Calculated properties

bare W(110) surface, surface W atom (bonded to 10 W, and to 2 C of the adsorbate; 0.2 Å above the adsorbate-free surface's top heavy atom; one of 2 alike) beside intact adsorbed tricarbonyl(2,3-dimethylbutadiene)ruthenium, coverage 0.88 per nm²
functional: RPBE ΔSCF on r2SCAN+rVV10 geometries
remark: its lab check passed, but had no case like this; at best metastable, as a reacted form is lower
core-level W 4f7/2 binding energy (from the Fermi level, calibrated to one measured line): 31.49 eV
core-level W 4f7/2 binding-energy shift (relative to the substrate's own line): 0.09 eV